DFT results

| formula | space group | method | lowest photon energy with direct absorption coefficient α_dir ≥ 1 μm⁻¹ [eV] | calculated onset–gap separation (E_onset − E_gap) [eV] | lowest photon energy with direct absorption coefficient α_dir ≥ 10 μm⁻¹ [eV] | optical absorption coefficient for vertical transitions at a wavelength of 589 nm [per μm] | theoretical maximum power conversion efficiency of a 0.5 μm thick solar cell from direct absorption [%] |
|---|---|---|---|---|---|---|---|
| PbVF6 | P-1, triclinic | r2SCAN+U shifted to the HSE06 gap | 3.14 | 0.17 | 5.07 | 0.00 | 1.9 |